The (110) surface of Au (space group Fm-3m) (13.2 Å film) was studied in DFT-LDA, where its density of states within about 0.2 eV of the Fermi level equals 0.328 states/eV per atom.